{"compound": "the reactant complex of the gas-phase ligand exchange Hf(N(CH3)2)4 + SiCl4 → Hf(N(CH3)2)3Cl + SiCl3N(CH3)2", "system": "singlet", "method": "ωB97M-V//ωB97X-D3(BJ)", "remark": "not checked against measurements", "relative enthalpy ΔH at 298 K (isolated reactants taken as zero) [kJ mol⁻¹]": -58.6}
{"compound": "ScBr3·HN(CH3)2 adduct preceding gas-phase protolysis to Sc(N(CH3)2)Br2 and HBr", "system": "spin-zero state", "method": "ωB97M-V//ωB97X-D3(BJ)", "remark": "not checked against measurements", "relative enthalpy ΔH at 298 K (isolated reactants taken as zero) [kJ mol⁻¹]": -178.2}
{"compound": "reactant complex of the gas-phase ligand exchange MoCp2Cl2 + AlCl3 → MoCpCl3 + AlCpCl2", "system": "spin-zero state", "method": "ωB97M-V//ωB97X-D3(BJ)", "remark": "not checked against measurements; spin-contaminated", "relative enthalpy ΔH at 298 K (isolated reactants taken as zero) [kJ mol⁻¹]": -158.4}
{"compound": "pre-reaction complex for the gas-phase abstraction reaction NbI5 + SiCl3 → NbI4 + SiCl3I", "system": "doublet state", "method": "PW6B95-D3(BJ)//ωB97X-D3(BJ)", "remark": "not checked against measurements", "relative enthalpy ΔH at 298 K (isolated reactants taken as zero) [kJ mol⁻¹]": -28.7}
{"compound": "the product complex of the gas-phase protolysis Hf(CH3O)4 + PH3 → Hf(CH3O)3(PH2) + CH3OH", "system": "singlet", "method": "PW6B95-D3(BJ)//ωB97X-D3(BJ)", "remark": "not checked against measurements", "relative enthalpy ΔH at 298 K (isolated reactants taken as zero) [kJ mol⁻¹]": 58.9}
{"compound": "the reactant complex of the gas-phase ligand exchange Ir(EtCp)(cod) + AlH3 → IrH(cod) + AlH2(EtCp)", "system": "singlet; cod: 1,5-cyclooctadiene", "method": "ωB97M-V//ωB97X-D3(BJ)", "remark": "not checked against measurements", "relative enthalpy ΔH at 298 K (isolated reactants taken as zero) [kJ mol⁻¹]": -66.1}
{"compound": "intermediate in the gas-phase ligand metathesis NiCl2 + Al(C2H5)3 → Ni(C2H5)Cl + Al(C2H5)2Cl", "system": "spin triplet, original bonds retained alongside the new ones", "method": "PBE0-D3(BJ)//ωB97X-D3(BJ)", "remark": "not checked against measurements", "relative enthalpy ΔH at 298 K (isolated reactants taken as zero) [kJ mol⁻¹]": -161.7}
{"compound": "product complex formed when Mo(N(CH3)2)4 is silylated by SiH2Cl2 in the gas phase to Mo(N(CH3)2)3(SiHCl2) and HN(CH3)2", "system": "spin-zero state", "method": "PW6B95-D3(BJ)//ωB97X-D3(BJ)", "remark": "not checked against measurements", "relative enthalpy ΔH at 298 K (isolated reactants taken as zero) [kJ mol⁻¹]": -27.5}
{"compound": "intermediate of the gas-phase oxidative addition Ir(C2H4)Cp + CH4 → IrH(C2H4)(CH3)Cp", "system": "spin multiplicity 1, containing both the breaking and the forming bonds", "method": "PW6B95-D3(BJ)//ωB97X-D3(BJ)", "remark": "not checked against measurements", "relative enthalpy ΔH at 298 K (isolated reactants taken as zero) [kJ mol⁻¹]": -23.3}
{"compound": "the product complex of the gas-phase ligand exchange Sc(N(CH3)2)3 + Al(CH3)3 → Sc(N(CH3)2)2(CH3) + Al(N(CH3)2)(CH3)2", "system": "singlet", "method": "PBE0-D3(BJ)//ωB97X-D3(BJ)", "remark": "not checked against measurements", "relative enthalpy ΔH at 298 K (isolated reactants taken as zero) [kJ mol⁻¹]": -222.6}
{"compound": "AlH(CH3)F···SiF3CH3 product complex formed by gas-phase ligand exchange between AlH(CH3)2 and SiF4", "system": "spin-zero state", "method": "PBE0-D3(BJ)//ωB97X-D3(BJ)", "remark": "not checked against measurements", "relative enthalpy ΔH at 298 K (isolated reactants taken as zero) [kJ mol⁻¹]": -110.2}
{"compound": "prereaction complex for gas-phase formation of Zr(CH3S)Cl3 and HCl from ZrCl4 and CH3SH by protonolysis", "system": "spin-zero state", "method": "r2SCAN-D4//ωB97X-D3(BJ)", "remark": "not checked against measurements", "relative enthalpy ΔH at 298 K (isolated reactants taken as zero) [kJ mol⁻¹]": -54.2}
{"compound": "prereaction complex for gas-phase formation of TaF2I3 and HI from TaFI4 and HF by protonolysis", "system": "spin-zero state", "method": "r2SCAN-D4//ωB97X-D3(BJ)", "remark": "not checked against measurements", "relative enthalpy ΔH at 298 K (isolated reactants taken as zero) [kJ mol⁻¹]": -25.1}
{"compound": "the reactant complex of the gas-phase abstraction Ru(C2H5)Cp(CO)2 + Br → Ru(CH3CH)Cp(CO)2 + HBr", "system": "doublet", "method": "PW6B95-D3(BJ)//ωB97X-D3(BJ)", "remark": "not checked against measurements", "relative enthalpy ΔH at 298 K (isolated reactants taken as zero) [kJ mol⁻¹]": -74.1}
{"compound": "product complex formed when V(N(CH3)2)4 is protonolyzed by CH3OH in the gas phase to V(N(CH3)2)3(CH3O) and HN(CH3)2", "system": "doublet state", "method": "PBE0-D3(BJ)//ωB97X-D3(BJ)", "remark": "not checked against measurements", "relative enthalpy ΔH at 298 K (isolated reactants taken as zero) [kJ mol⁻¹]": -48.8}
{"compound": "reactant complex of the gas-phase ligand exchange Cu(acac)2 + Al(CH3)3 → Cu(acac)(CH3) + Al(acac)(CH3)2", "system": "doublet; acac: acetylacetonate", "method": "r2SCAN-D4//ωB97X-D3(BJ)", "remark": "not checked against measurements", "relative enthalpy ΔH at 298 K (isolated reactants taken as zero) [kJ mol⁻¹]": -91.3}